{"formula": "tetragonal TiMoPt₃Co₃", "sg": "P4̄m2, tetragonal", "xc": "DFT-LDA", "remark": "doubtful: it includes the strain energy of another functional's geometry", "formation energy from the elements [eV/atom]": -0.37}
{"formula": "Ti2Ta2Co5Ni", "sg": "P4mm", "xc": "r²SCAN", "remark": "doubtful: it includes the strain energy of another functional's geometry", "formation energy from the elements [eV/atom]": -0.19}
{"formula": "hexagonal antiperovskite LiBa₃N", "xc": "MS2", "remark": "doubtful: it includes the strain energy of another functional's geometry", "formation energy from the elements [eV/atom]": -0.34}
{"formula": "Pb3Si2C3", "sg": "P3m1", "xc": "r²SCAN", "remark": "doubtful: it includes the strain energy of another functional's geometry", "formation energy from the elements [eV/atom]": 0.87}
{"formula": "hexagonal ordered Ge₀.₇₅Sn₀.₂₅", "sg": "P6₃mc, hexagonal", "xc": "SevenNet-l3i5 (machine-learned potential)", "formation energy from the elements [eV/atom]": 0.03}
{"formula": "orthorhombic Co₂Ti₄Ge₅", "sg": "Ibam, orthorhombic", "xc": "GGA-PBE", "formation energy from the elements [eV/atom]": -0.49}
{"formula": "orthorhombic W₂TeO₉", "sg": "Imma, orthorhombic", "case": "Imma order with 67% unlike pairs", "xc": "DFT-LDA", "remark": "doubtful: it includes the strain energy of another functional's geometry", "formation energy from the elements [eV/atom]": -1.95}
{"formula": "PdTaNbSe6", "case": "sheet", "xc": "rVV10", "remark": "doubtful: it includes the strain energy of another functional's geometry", "formation energy from the elements [eV/atom]": -0.45}
{"formula": "Pb3S2Te", "sg": "I4/mmm", "xc": "GGA-PBE", "formation energy from the elements [eV/atom]": -0.45}
{"formula": "W2NbCN2", "sg": "Cm", "case": "Cm order with 44% unlike pairs", "xc": "GGA-PBE", "formation energy from the elements [eV/atom]": -0.40}
{"formula": "rhombohedral CSi₉", "sg": "R3m, rhombohedral", "xc": "r²SCAN", "formation energy from the elements [eV/atom]": 0.19}
{"formula": "orthorhombic ordered InSe₀.₅S₀.₅", "sg": "Pmn2₁, orthorhombic", "xc": "PBE+D3", "remark": "doubtful: it includes the strain energy of another functional's geometry", "formation energy from the elements [eV/atom]": -0.61}
{"formula": "cubic PbScO₃", "sg": "Pm3̄m, cubic", "xc": "GGA-PBEsol", "formation energy from the elements [eV/atom]": -2.01}
{"formula": "γ-Ge3N4", "sg": "Fd-3m", "xc": "PBE+D3", "remark": "doubtful: it includes the strain energy of another functional's geometry", "formation energy from the elements [eV/atom]": -0.08, "measured": "Ge3N4 (phase not stated): formation enthalpy = -61.9 kJ/mol, or -0.0917 eV/atom (298 K)"}
{"formula": "tetragonal ordered CdSe₀.₅Te₀.₅", "sg": "P4/mmm, tetragonal", "xc": "PET-OMat-S (machine-learned potential)", "formation energy from the elements [eV/atom]": -0.35}
{"formula": "monoclinic Ga₂GeSiO₇", "sg": "Cm, monoclinic", "xc": "GGA-PBE", "formation energy from the elements [eV/atom]": -1.97}
{"formula": "Sc5Co4Si6", "sg": "Immm", "xc": "GGA-PBE", "formation energy from the elements [eV/atom]": -0.79}
{"formula": "cubic ordered Mg₂Sn₀.₅Si₀.₅O₄", "sg": "F4̄3m, cubic", "xc": "r²SCAN", "formation energy from the elements [eV/atom]": -2.72}
{"formula": "cubic perovskite potassium tin iodide", "xc": "WC", "formation energy from the elements [eV/atom]": -1.08}
{"formula": "InLi3O2", "sg": "Cmme", "xc": "r²SCAN", "formation energy from the elements [eV/atom]": -1.32}
{"formula": "monoclinic Li₃Ni₄SbO₈", "sg": "C2/m, monoclinic", "xc": "PBE+U", "formation energy from the elements [eV/atom]": -1.72}
{"formula": "trigonal Hg₂AsI", "sg": "P3m1, trigonal", "xc": "LAK", "remark": "doubtful: it includes the strain energy of another functional's geometry", "formation energy from the elements [eV/atom]": -0.04}
{"formula": "cubic Cs₂OsBr₆", "sg": "Fm3̄m, cubic", "xc": "DFT-LDA", "formation energy from the elements [eV/atom]": -1.26}
{"formula": "tetragonal Ni₃Fe", "sg": "I4/mmm, tetragonal", "xc": "GGA-PBE", "formation energy from the elements [eV/atom]": -0.08}